crystal	space group	system	functional	remark	calculated bandgap energy [eV]
zirconium tantalum tungsten carbide (ZrTa<sub>2</sub>WC<sub>4</sub>)	#160	(11-20)-oriented surface, 7.9 Å thick layer	HSE03	-	0.00
ordered SrS<sub>0.2</sub>Se<sub>0.8</sub>	#139	-	hybrid DFT (HSE06)	-	3.12
chromium sulfide chloride	#156	isolated sheet, 3L	evGW0@r2SCAN	-	2.55
cobalt molybdenum arsenide (CoMoAs<sub>2</sub>)	#194	(10-10)-oriented surface, 5.9 Å thick layer	PBEsol+DMFT	-	0.00
SrAl4Ga2	Pmm2	-	rSCAN	-	0.00
V3Mo	Fm-3m	(110) surface, 6.4 Å film	hybrid DFT (HSE06)	-	0.00
Ni<sub>3</sub>CN	#63	-	BEEF-vdW	-	0.00
nickel copper fluoride (NiCuF<sub>6</sub>)	#148	(11-20)-oriented surface, 9.7 Å thick layer	r2SCAN+rVV10	doubtful: the gap is so narrow that the bands may be crossed or inverted	0.10